Calculated properties

a C dangling bond (backed by three Si) with Sb in place of the C near the interface of SiO2 on the polar faces of 4H-SiC, 1.0 Å into the 4H-SiC from interface 2, the C face, (000-1), of 4H-SiC against SiO2 | HISS (remark: one site in one model; shallow levels aren't counted; its depth differs with its charge) | most stable defect charge state at the valence-band edge of 4H-SiC: 1 e | lowest-formation-energy charge state at the 4H-SiC conduction band minimum: 0.00 e